Within PBE, intermetallic CaMg4Sc (space group P-6m2, no. 187) is found to have an E_f of -0.03 eV atom⁻¹.
Within PBE, Sc2GeSnO7 (space group Cm, no. 8) is found to have an E_f of -2.46 eV atom⁻¹.
ZrSn3S3Se5 (space group Pm, no. 6) was studied in PBE+D3(BJ), where its E_f equals -0.66 eV atom⁻¹.
intermetallic Sc2ZrNbAg4 (space group Pmm2, no. 25) was studied in PBEsol, where its E_f equals -0.03 eV atom⁻¹.